{"compound": "InGaZnO4 in a low-density amorphous state at 5.53 g/cm³", "system": "Zn atom (bonded to 4 O; 4.00 Å from the defect) at an O vacancy (charge 0; the missing O was bonded to 1 In, 1 Ga and 1 Zn; nearest metals Zn at 1.4 Å, Ga at 1.7 Å, In at 1.9 Å, Zn at 2.8 Å and Zn at 3.4 Å)", "method": "HSE06 on r2SCAN geometries", "remark": "such values missed their lab check; a learned potential made the glass", "C_Q(⁶⁷Zn) [MHz]": 23.7}